DFT results

Formula, Case, Theory, Remark, Energy of the heaped or upright form less the flat-lying form [eV]
Rh_6 cluster on the clean Ta-terminated θ-TaN(0001) surface, not reacted with the substrate, RPBE, "the same calculation in r2SCAN+rVV10 missed its lab check; a larger cell may hold a lower, longer shape", 3.66
a 6-atom Ir cluster on bare α-Al2O3(0001), unreacted with the surface, r²SCAN+rVV10, this method missed its lab check; the flat form isn't level, -0.12
cluster of 5 Ag atoms on TiN(111) where the next N layer is replaced in full by NH, not reacted with the substrate, GGA-PBEsol, "the same calculation in r2SCAN+rVV10 missed its lab check; a larger cell may hold a lower, longer shape; an idealized termination", -0.16
5-atom Ta nucleus on a Cu(100) substrate, not reacted with the substrate, RPBE, the same calculation in r2SCAN+rVV10 missed its lab check, -0.71
cluster of 5 W atoms on a MoTe2 monolayer, not reacted with the substrate, r²SCAN+rVV10, this method missed its lab check; the program warned about an electronic state; the flat form isn't level, -2.55
"a 4-atom W cluster on bare WC(0001), ending in W", unreacted with the surface, RPBE, the same calculation in r2SCAN+rVV10 missed its lab check, 1.46
Ir_3 cluster on the clean MgO(100) surface, not reacted with the substrate, GGA-PBEsol, the same calculation in r2SCAN+rVV10 missed its lab check, -0.44
6-atom Zn nucleus on a W(110) substrate, not reacted with the substrate, GGA-PBEsol, "the same calculation in r2SCAN+rVV10 missed its lab check; a larger cell may hold a lower, longer shape", 1.09
"4-atom Co cluster on clean Si(100), p(2×2) asymmetric-dimer reconstruction", not reacted with the substrate, rev-vdW-DF2, the same calculation in r2SCAN+rVV10 missed its lab check; an atom lies within the surface; may include a change of the surface itself; rests on an intact structure that is metastable against reacting with the surface; its magnetic state differs between methods; the flat form isn't level, 1.55
a 5-atom Ru cluster on Mo(110), unreacted with the surface, RPBE, the same calculation in r2SCAN+rVV10 missed its lab check, 1.93
4-atom gold cluster supported on bare β-Mo2N(001), not reacted with the substrate, RPBE, the same calculation in r2SCAN+rVV10 missed its lab check, 1.03
a 4-atom Sn cluster on Ru(0001), unreacted with the surface, r²SCAN+rVV10, this method missed its lab check; the program warned about an electronic state, 1.47
Ru_2 cluster on the clean TaC(100) surface, not reacted with the substrate, r²SCAN+rVV10, this method missed its lab check, 3.44
a 4-atom Mn cluster on bare GaN(10-10), unreacted with the surface, HSE06+D3(BJ)//r²SCAN+rVV10, the same calculation in r2SCAN+rVV10 missed its lab check; a much lower form may have been missed; the flat form isn't level, 1.32
Cu_5 on Ge(100)-(2×1) fully terminated by H at one H per dimer atom, not reacted with the substrate, rev-vdW-DF2, the same calculation in r2SCAN+rVV10 missed its lab check; rests on an intact structure that is metastable against reacting with the surface, -0.07
a 5-atom Cu cluster on α-cristobalite SiO2(101) with 4.9 NH2 per nm², unreacted with the surface, rev-vdW-DF2, "the same calculation in r2SCAN+rVV10 missed its lab check; may include a change of the surface itself; the surface is metastable, as it has a lower form; the flat form isn't level", -0.23
cluster of 2 Mo atoms on a WS2 monolayer, not reacted with the substrate, rev-vdW-DF2, the same calculation in r2SCAN+rVV10 missed its lab check, 0.28
Co_3 on monolayer h-BN, not reacted with the substrate, GGA-PBEsol, the same calculation in r2SCAN+rVV10 missed its lab check, -0.04
a 2-atom Mo cluster on monolayer 1T-HfS2, unreacted with the surface, HSE06+D3(BJ)//r²SCAN+rVV10, the same calculation in r2SCAN+rVV10 missed its lab check; rests on an intact structure that is metastable against reacting with the surface; the program warned about an electronic state, 0.48
a 5-atom W cluster on Ir(111), unreacted with the surface, r²SCAN+rVV10, this method missed its lab check, 1.23
cluster of 4 Ti atoms on a MoS2 monolayer, not reacted with the substrate, r²SCAN+rVV10, this method missed its lab check; rests on an intact structure that is metastable against reacting with the surface, 0.29
cluster of 5 Ta atoms on a WSe2 monolayer, not reacted with the substrate, r²SCAN+rVV10, this method missed its lab check; rests on an intact structure that is metastable against reacting with the surface; the program warned about an electronic state; the flat form isn't level, -2.11
Cu_4 cluster on the clean RuO2(110) surface, not reacted with the substrate, r²SCAN+rVV10, this method missed its lab check; the slab's magnetism may be an artefact, 0.83
2-atom iridium cluster on the bare (110) surface of rutile TiO2, not reacted with the substrate, rev-vdW-DF2, the same calculation in r2SCAN+rVV10 missed its lab check; depends on the slab's thickness, 1.28
2-atom Rh cluster on the Rh(111) surface, not reacted with the substrate, RPBE, the same calculation in r2SCAN+rVV10 missed its lab check, 2.08
4-atom Co nanocluster on a single-layer 1T-PtSe2 nanosheet, not reacted with the substrate, r²SCAN+rVV10, "this method missed its lab check; rests on an intact structure that is metastable against reacting with the surface; the heaped form may be barely stable, or a saddle; the flat form isn't level", -0.34
6-atom W nucleus on an Al(111) substrate, not reacted with the substrate, r²SCAN+rVV10, this method missed its lab check; rests on an intact structure that is metastable against reacting with the surface, -0.34
6-atom Cu nucleus on a Co(0001) substrate, not reacted with the substrate, r²SCAN+rVV10, this method missed its lab check, 0.44
Ir_5 cluster on the clean TiC(100) surface, not reacted with the substrate, RPBE, "the same calculation in r2SCAN+rVV10 missed its lab check; a larger cell may hold a lower, longer shape; rests on an intact structure that is metastable against reacting with the surface", 0.15
Ti_5 on bare β-Mo2N-type tetragonal W2N(001), not reacted with the substrate, GGA-PBEsol, "the same calculation in r2SCAN+rVV10 missed its lab check; a larger cell may hold a lower, longer shape; rests on an intact structure that is metastable against reacting with the surface; the surface is metastable, as it has a lower form", 0.86
Al_4 cluster on the clean GaAs(110) surface, not reacted with the substrate, GGA-PBEsol, the same calculation in r2SCAN+rVV10 missed its lab check; may include a change of the surface itself; the flat form isn't level, 0.01
Ru6 cluster adsorbed on the clean (-111) surface of monoclinic HfO2, not reacted with the substrate, HSE06+D3(BJ)//r²SCAN+rVV10, the same calculation in r2SCAN+rVV10 missed its lab check; the program warned about an electronic state, -0.94